Calculated properties

Sr3B6O11F2 (No. 4), S_F defect, site 2a at 0.37 0.92 0.39
functional: r2SCAN with HSE06 band edges
emission bandwidth at 300 K for electron capture by a center of charge 0: 0.70 eV

SrAlF5 (P21/c), Be on Al's site, site 4e at 0.3 0.21 0.66
functional: r2SCAN with HSE06 band edges
emission bandwidth at 300 K for electron capture by a center of charge 0: 0.80 eV

Y3ScO6 (No. 148), Cl_O defect, site 18f at 0.03 0.21 0.4
functional: r2SCAN with HSE06 band edges
photoluminescence linewidth at 300 K for recombination of a valence-band hole with the defect in charge state 0: 0.68 eV

Ge3Si13 (No. 1), V_Si defect, site 1a at 0.5 0.56 0.81
functional: r2SCAN with HSE06 band edges
remark: further charges may be stable
photoluminescence linewidth at 300 K for recombination of a valence-band hole with the defect in charge state -1: 0.26 eV

HfGe2O6 (No. 15), Mn_Hf defect
functional: r2SCAN with HSE06 band edges
remark: further charges may be stable
photoluminescence linewidth at 300 K for recombination of a valence-band hole with the defect in charge state -1: 0.69 eV

Mg3Al14O24 (No. 8), Ni_Mg defect, site 2a at 0.17 0 0.42
functional: r2SCAN with HSE06 band edges
remark: further charges may be stable
emission bandwidth at 300 K for electron capture by a center of charge +1: 0.75 eV

ZnGa2Se4 (No. 111), Co_Zn defect
functional: r2SCAN with HSE06 band edges
remark: further charges may be stable
emission bandwidth at 300 K for electron capture by a center of charge +1: 0.27 eV

Mg3HgS4 (No. 31), Al_Mg defect, site 2a at 0 0.17 0
functional: r2SCAN with HSE06 band edges
remark: further charges may be stable
photoluminescence linewidth at 300 K for recombination of a valence-band hole with the defect in charge state 0: 0.51 eV

Ba2Si5N8 (No. 31), Si_i defect
functional: r2SCAN with HSE06 band edges
remark: further charges may be stable
emission bandwidth at 300 K for electron capture by a center of charge +4: 0.59 eV

K3PaSn2S6 (No. 12), Pa_Sn defect
functional: r2SCAN+rVV10 with HSE06 band edges
remark: further charges may be stable
photoluminescence linewidth at 300 K for recombination of a valence-band hole with the defect in charge state 0: 0.31 eV

GeSe2 (Fdd2), As on Ge's site, site 16b at 0.12 0.14 -0.02
functional: r2SCAN+rVV10 with HSE06 band edges
photoluminescence linewidth at 300 K for recombination of a valence-band hole with the defect in charge state 0: 0.40 eV

Mg2SnGeN4 (No. 31), V_Ge defect
functional: r2SCAN with HSE06 band edges
photoluminescence linewidth at 300 K for recombination of a valence-band hole with the defect in charge state +1: 0.48 eV